formula	symmetry	case	theory	remark	electron affinity [eV]	observed
actinium nitride	P63mc	(10-10) surface plane, 7.3 Å thick film	PBEsol	-	1.89	-
MgZnO2	P3m1	(11-20) surface, 9.9 Å film	HSE06@PBE	-	3.51	-
AlAsInP	R3m	(11-20) surface plane, 6.1 Å thick film	RPBE	-	4.65	-
PtS2Se2Sn	P2/m	two-dimensional (2D) nanosheet, layer count 2	HSE06@PBE	-	4.56	-
rhombohedral boron nitride	-	two-dimensional (2D) nanosheet, 1-layer slab	PBE	-	1.15	BN (cubic, F-43m): electron affinity = -0.3 eV
Ge2SSe	Pmc21	sheet, 2 layers	HSE06@PBE	doubtful	3.23	-
Bi2Sb2Se3Te3	Cm	two-dimensional (2D) nanosheet, 1-layer slab	PBE+D3(BJ)	doubtful	4.74	-
CuPt-ordered InGaAs2	R3m	(11-20) surface, 6.2 Å film	PBEsol+D3	-	4.55	-
CuSe2Tl	I-42d	(110) surface plane, 6.2 Å thick film	r²SCAN	-	4.72	-
germanane (germanium monohydride)	P-3m1	two-dimensional (2D) nanosheet, layer count 3	r2SCAN+rVV10	-	3.61	-
InAlP2	P-4m2	(100) surface, 14.0 Å film	optB86b-vdW	-	4.42	-
Al2AsSb	P3m1	(11-20) surface plane, 10.4 Å thick film	PBEsol	-	4.03	-